[the RPA on a second structure type (on r2SCAN's orbitals)] half-Heusler lithium zinc arsenide: relative energy of the ZrBeSi-type form by the RPA = 129 meV per atom, absolute RPA energy difference from the ZrBeSi-type form = 129 meV per atom
[the RPA on a second structure type (on r2SCAN's orbitals)] CaCuBi (F-43m): relative energy of the ZrBeSi-type form by the RPA = -23 meV per atom